Simulation summary

r2SCAN+rVV10 run on Ce-doped monoclinic HfO2 (P21/c) with 9.38% of cation sites substituted, zero stress, one Hf29Ce3O64 special quasirandom structure (SQS) finished: average AIM (Bader) charge of Ce = 2.41 e, average AIM (Bader) charge of Hf = 2.72 e, average AIM (Bader) charge of O = -1.35 e
r2SCAN+rVV10 run on bare (111) face of copper, reaction MoOCl4 → MoOCl3* + Cl*, 0.88 nm² periodic slab model (remark: this method missed its lab check on barriers) finished: energy barrier with respect to the adsorbed state = 0.27 eV, apparent activation energy relative to the separated reactants = -2.75 eV
ωB97M(2)//PBE0-D3(BJ) run on the gas-phase reaction MoBr5 + SiH4 → MoHBr4 + SiH3Br (remark: not checked against measurements) finished: enthalpy of activation, ΔH‡, at T = 298 K for a single step, with separated reactants as the zero of enthalpy = 53.9 kJ/mol
r2SCAN on r2SCAN+rVV10 geometries run on clean (010) face of orthorhombic NiSi (Pnma, shortest axis b), O atom (bonded to C, and to Si of the surface) of intact adsorbed HCOOH, surface concentration Γ = 0.89 nm⁻² (remark: the thin slab distorts; the surface is metastable, as it has a lower form) finished: ground-state QTAIM charge of O = -1.40 e, final-state Bader charge of O, including the core-hole charge = -0.84 e, screening electrons gained by the adsorbate with the core hole (Bader count, which overstates charge transfer) = 0.43
PBE0-D3(BJ)//ωB97M-V run on gas-phase reaction MoO(OiPr)4 → Mo(O)H(OiPr)3 + Me2CO (remark: not checked against measurements) finished: enthalpy of activation at 298 K (one step) = 168.4 kJ/mol
rev-vdW-DF2 run on elementary step CH2C(CH2)CO* + * → CH2CCH2* + CO* on Ru(0001) finished: C–C separation in the transition state of the bond undergoing scission = 1.71 Å, ν‡ (magnitude of the imaginary frequency, fixed slab) = 310 cm⁻¹, net atomic Bader charges summed over the adsorbate in the transition state = -0.53 e, ZPE correction to the forward barrier = -0.06 eV
r2SCAN+rVV10 run on clean TiN(100), reaction [Cl]* + Ru(EtCp)2 → EtCp* + [Cl]Ru(EtCp) (Ru(EtCp)2 = bis(ethylcyclopentadienyl)ruthenium) at a full inhibitor layer of chlorotrimethylsilane (bound by SiMe3Cl → SiC3H9* + Cl*; 2.2 per nm²), less one molecule per cell,, 1.78 nm² periodic slab model (remark: not checked against measurements) finished: reaction energy from the separated reactants to the separated products = 2.08 eV
ωB97M-V/SMD//B3LYP-D4 run on second saddle point on the path by which water cleaves the Si–Ge bond of the SiGe model compound SiH2(OH)-Ge(GeH3)3 in aqueous solution, 3 further explicit waters, in pure water, direct path with no adduct; at this point: H transfer finished: IAO atomic charge at the Si centre = 1.39 e, IAO atomic charge on the departing Ge atom = -0.28 e
r²SCAN run on P42/mnm SnO2 with [W_Sn] = 1.1×10²¹ cm⁻³ (4.17% of Sn sites), periodically doped with neutral impurities, r2SCAN cell parameters from before doping, excluding SOC (remark: the same calculation in HSE06 missed its lab check; dopant states pin the Fermi level, so the carrier count is an estimate) finished: c-axis optical effective mass of the undoped host at the same electron density in the rigid-band approximation = 0.332 m0, conductivity effective mass perpendicular to c (pristine host, rigid-band model, same electron density) = 0.405 m0
r2SCAN+rVV10 run on amorphous-phase HfO2, θ(F) = 6.7 nm⁻², reaction Hf(C2H5)3* + F* + Zn(C2H5)2(g) → Hf(C2H5)4* + ZnF(C2H5)(g) at a top Hf atom (originally bonded to 5 F and 1 O), in-plane supercell area: 1.19 nm2 (remark: not checked against measurements; a state may be metastable; one patch of a glass that a learned potential made; the surface is metastable, as it has a lower form) finished: reaction energy of the ligand uptake step = 2.12 eV
r²SCAN run on amorphous In-Ga-Zn-O (In:Ga:Zn = 3:1:1), In atom (bonded to 5 O; 3.46 Å from the defect) at an O vacancy holding two H (charge 0; as two H on metals; the missing O was bonded to 3 In; nearest metals In at 2.0 Å, In at 2.2 Å, In at 2.5 Å, Zn at 2.6 Å and In at 3.6 Å) (remark: not checked against measurements; a learned potential made the glass; with the core hole its sign may differ) finished: initial-state ΔBE(In 1s) vs. the In mean in the defect-free film = 0.05 eV, initial-state contribution to the In 1s binding energy shift, referenced to the same atom with no defect present = -0.12 eV
rev-vdW-DF2 run on decomposition of adsorbed SiCl3I to adsorbed SiCl3 and adsorbed I on the silicon-terminated (10-11) face of hexagonal MoSi2 (remark: not checked against measurements; the surface itself rearranges) finished: ΔEr (each adsorbed species calculated separately) = -1.09 eV
r2SCAN+rVV10 run on Si(100)-(2×1) surface with every surface dimer terminated by one H per atom, etch step (*Ge)2(*GeH)SiH + HCl(g) → (*Ge)(*GeH)SiHCl + *GeH (HCl breaking the Si-Ge back bond; Ge in place of three of the site's Si neighbours), in-plane supercell area: 1.18 nm2 (remark: other bonds change too) finished: ZPE(TS) − ZPE(adsorbed state) = -0.01 eV, zero-point vibrational energy correction to the TS energy, with separated reactants as the zero of energy = 0.02 eV
DD-PBE0 on HSE06 geometries run on ordered Hf0.5Zr0.5O2 in Pc, #7, point defect H_i, polar orthorhombic phase, Hf and Zr in alternate (001) planes, charge 0, spin 1/2, about C1 symmetry, nucleus: Zr with 7 O at 2.03 to 2.29 Å, 3.55 Å from the atom with the most spin (remark: hardly checked against measurements for such a metal; this charge is never the stable one; much of the isotropic part may be the PAW potential's error; the isotropic part is numerically unsure by about 3 MHz; the orbital term is left out, and may be large; the isotropic part lacks core polarization) finished: isotropic component of the ⁹¹Zr hyperfine tensor = -10.5 MHz
RPBE run on Rh in Fm-3m, #225, vacancy-mediated jump of one Ir solute atom into an adjacent vacant Rh site, jump vector (0, 0.5, 0.5) in fractional coordinates, jump length 2.69 Å (remark: not checked against measurements) finished: energy barrier Eb = 2.09 eV
r2SCAN-D4//ωB97M-V run on gas-phase reaction V(OtBu)4 → V(OH)(OtBu)3 + Me2C=CH2 (remark: not checked against measurements) finished: enthalpy of activation at 298 K (one step) = 188.9 kJ/mol
r²SCAN run on amorphous In-Ga-Zn oxide (In:Ga:Zn = 2:1:3), Ga atom (bonded to 4 O at 1.84 to 1.89 Å) (the higher in coupling of 2 such), defect-free, quenched sample 2 (remark: such values missed their lab check; a learned potential made the glass) finished: ⁷¹Ga quadrupole coupling C_Q (eQV_zz/h) = 15.5 MHz, EFG asymmetry parameter η = 0.39
r²SCAN run on low-density a-InGaZnO4 model with ρ = 5.53 g·cm⁻³, In atom (neighbours O at 2.05, 2.08, 2.11, 2.16 and 2.22 Å; nearest metal Ga at 3.00 Å; 5.55 Å from the defect) at an O vacancy (charge +1; the missing O was bonded to 2 In and 1 Ga; nearest metals In at 2.0 Å, In at 2.2 Å, Ga at 2.8 Å, Zn at 3.8 Å and Zn at 4.0 Å) (remark: not checked against measurements; a learned potential made the glass; this method's Ga and In couplings were 30 to 70% too small in two measured radicals; the isotropic part lacks core polarization; this form is never the stable one in HSE06) finished: isotropic hyperfine constant A_iso of ¹¹⁵In = 24.5 MHz, principal ¹¹⁵In hyperfine coupling constant of least magnitude = 23.0 MHz, principal ¹¹⁵In hyperfine coupling constant of intermediate magnitude = 23.4 MHz, principal value of A(¹¹⁵In) with the largest magnitude = 27.2 MHz
scalar-relativistic r2SCAN run on an isolated pair of neutral Kr and Pt atoms, lowest electronic state found, the interaction energy over the bare nuclei's repulsion (remark: not checked against measurements) finished: screening function at an interatomic distance of 0.8 Å = 0.0120, screening function at an interatomic distance of 0.9 Å = 0.00828, screening function at an interatomic distance of 1 Å = 0.00568
HSE06-D3//r2SCAN+rVV10 run on Si2Cl6 adsorbed on amorphous SiO2 with 4.1 OH per nm², coverage 0.69 per nm², intact (remark: the same calculation in r2SCAN+rVV10 missed its lab check; one small patch, and a learned potential made the glass; the surface is metastable, as it has a lower form) finished: Ead (negative values indicate attraction to the surface) = -0.97 eV
LDA run on monoclinic P21/c polymorph of ZrO2 doped with aluminum (12.5% of metal sites, each cation plane normal to the polar phase's b axis filled before the adjacent one is started) and compensated by oxygen vacancies (3.12% of oxygen sites), variable-cell relaxation to zero stress, Zr28Al4O62 supercell (remark: not checked against measurements) finished: ε∞ (mean) = 4.98
optB88-vdW//rev-vdW-DF2 run on ScSi in Cmcm, (110) surface, outer planes as cut: Si/Sc/Sc/Si at depths of 0.0/1.0/2.1/3.1 Å, axes: 4.0 × 9.9 × 3.7 Å (remark: not checked against measurements) finished: specific surface energy = 2.26 J/m²
ωB97M-V//ωB97X-D3(BJ) run on gas-phase dissociation HfEtCl⁺ (rearranged) → HfCl⁺ + C2H5 (remark: not checked against measurements; spin-contaminated) finished: fragmentation energy at 0 K = 3.22 eV
r2SCAN+rVV10 run on Ge-doped wurtzite AlN with Ge on 6.25% of cation sites and charge-compensating vacancies on 2.08% of cation sites, σ = 0, Al44Ge3N48 SQS (one configuration), homogeneous P reversal, wurtzite → h-BN-like → inverted wurtzite (remark: this method missed its lab check; real films switch at far lower fields) finished: intrinsic coercive field from the maximum slope of the switching path, forward = 31.1 MV/cm, intrinsic Ec from the steepest slope of the path (backward) = 30.8 MV/cm